DFT results

formula & symmetry & system & measured & functional & remark & result \\
\hline
HfPtSe$_{2}$Te$_{2}$ & - & 2D sheet, +1.5% equibiaxial in-plane strain & - & PBEsol & doubtful & ionisation energy 4.89 eV \\
Ca$_{2}$TiPbO$_{6}$ & P4/mmm & - & - & MACE-MPA-0 (machine-learned potential) & - & enthalpy of formation -2.38 eV/atom \\
RuCu9Al2 & P-3m1 & at 2.5 GPa & - & LDA & - & mean density of states in a window of roughly ±0.4 eV centred on E$_{F}$ 0.468 states/eV per atom \\
GaAlP$_{2}$ & P3m1 & ε_[0001] = +1%, uniaxial & - & r2SCAN & - & lattice constant a 3.848 Å; c 6.413 Å; volumetric mass density 3.203 g/cm3; average nearest-neighbor distance 2.367 Å; minimum first-shell coordination distance d$_{min}$ of P 2.365 Å; longest P bond length in the first coordination shell 2.395 Å \\
Pb$_{2}$SeTe & R$\bar{3}$m & - & - & PBEsol & - & volumetric mass density 8.374 g/cm3; average nearest-neighbor distance 3.101 Å; lattice constant a 4.433 Å; c 21.71 Å; Pb-site bond length averaged over the 6 nearest neighbours 3.136 Å \\
Al$_{2}$AsP & R3m & under biaxial strain of +1% in the (11$\bar{2}$0) plane & - & PBE & - & theoretical E$_{gap}$ 1.34 eV \\
cobalt rhodite & Fd$\bar{3}$m & under biaxial strain of +2% in the (001) plane & - & r2SCAN & - & effective mass of electrons 0.55 mₑ \\
4H-silicon carbide & P6$_{3}$mc & under biaxial strain of -1% in the (11$\bar{2}$0) plane & unstrained SiC (4H, P63mc): electron mass 0.36 m_e (300 K) & GFN1-xTB (tight binding) & - & effective mass of electrons 0.54 mₑ \\